Computed values

compound	system	theory	remark	nuclear quadrupole interaction constant C_Q(¹¹⁵In) [MHz]	EFG tensor asymmetry
low-density amorphous structure of InGaZnO4 at 5.24 grams per cubic centimetre	In atom (bonded to 5 O; 3.91 Å from the defect) at an O vacancy (charge +2; the missing O was bonded to 1 Ga and 2 Zn; nearest metals Zn at 1.9 Å, Zn at 2.0 Å, Ga at 2.2 Å, Zn at 3.3 Å and Ga at 3.5 Å)	r2SCAN	such values missed their lab check, which had only other elements; a learned potential made the glass	155	0.43